Computed values

Br1 Ca1 Cl1 (P2/m, #10), under biaxial strain of +1.2% in the (001) plane by DFT-PBEsol -> average ε<sub>∞</sub> 3.058, orientationally averaged refractive index in the long-wavelength limit 1.749
F4 In1 K1 (I-4m2, #119), using the KGaF<sub>4</sub> cell parameters by DFT-r2SCAN -> average ε<sub>∞</sub> 2.068